formula	space group	case	method	remark	log10 of the solubility in He atoms per host atom (100 °C)	log10 of the solubility in He atoms per host atom (400 °C)	log10 of the solubility in He atoms per host atom (800 °C)
RhAl	Pm-3m	interstitial He, under 1 bar of He, if no compound forms	PBEsol on rescaled r²SCAN geometries	not checked against measurements	-78.7	-46.0	-30.9